PBEsol gives Sn₂Pb₂SeS₃ (space group I4/mmm, no. 139) (remark: doubtful: the cell and its end members may not have kept one structure) an energy of mixing from SnPbSe2 and SnPbS2 in the P4/mmm structure of 4.288 meV/atom.